Computed values

With WC, we obtain for MnPtNi2 intermetallic (P4/mmm) a local orbital moment on the most magnetic species of 0.077 Bohr magnetons.
With r²SCAN, we obtain for Co3Al4 (I4/mmm) (remark: doubtful) a local orbital moment on the most magnetic species of 0.042 Bohr magnetons.
Calculations on FeNiAg2 intermetallic (P4mm) with optPBE-vdW yield a local orbital moment on the most magnetic species of 0.079 Bohr magnetons.
Calculations on CrPt5 intermetallic (P4/mmm) with GGA-PBEsol yield a local orbital moment on the most magnetic species of 0.010 Bohr magnetons, a VRH Poisson's ratio of 0.344, a vL (polycrystal) of 4.610 km s⁻¹, a transverse acoustic velocity vT in polycrystalline form of 2.246 km s⁻¹ and an elastic-constant Debye temperature TD of 309.0 K.
Calculations on Mn2FeGa (P4/mmm) with GGA-PBEsol yield a local orbital moment on the most magnetic species of 0.034 Bohr magnetons.
Calculations on CrIr7 intermetallic (Fm-3m) (ε_biax = -1.5% in the (111) plane) with r²SCAN (remark: doubtful) yield a local orbital moment on the most magnetic species of 0.050 Bohr magnetons, an energy relative to the unstrained structure of 16.51 meV per atom and an average in-plane stress (tensile positive) of -13.06 GPa.
Calculations on cobalt ruthenium antimonide (CoRu2Sb) (Fm-3m) (biaxially strained by +3% in the (111) plane, cell otherwise fixed) with rVV10 yield a local orbital moment on the most magnetic species of 0.147 Bohr magnetons, an energy relative to the unstrained structure of 35.08 meV per atom and an average in-plane stress (tensile positive) of 11.33 GPa.
Calculations on Fe3Ge (Fm-3m) with GGA-PBEsol yield a local orbital moment on the most magnetic species of 0.031 Bohr magnetons.
With LDA, we obtain for FeNi intermetallic (Pmma) a local orbital moment on the most magnetic species of 0.054 Bohr magnetons.
Calculations on Fe3Al (Fm-3m) (+1.5% uniaxial strain along [110], other dimensions held) with LDA yield a local orbital moment on the most magnetic species of 0.041 Bohr magnetons, an energy relative to the unstrained structure of 2.744 meV per atom and an applied uniaxial stress (σ > 0 for tension) of 5.505 GPa.
Calculations on manganese cobalt germanide (Mn2CoGe) (P4/mmm) (biaxially strained by +3% in the (001) plane, cell otherwise fixed) with rVV10 yield a local orbital moment on the most magnetic species of 0.018 Bohr magnetons, an energy relative to the unstrained structure of 25.31 meV per atom and an average in-plane stress (tensile positive) of 9.836 GPa.
With r²SCAN, we obtain for MnPd2Al4 intermetallic (R-3m) (remark: doubtful) a local orbital moment on the most magnetic species of 0.011 Bohr magnetons.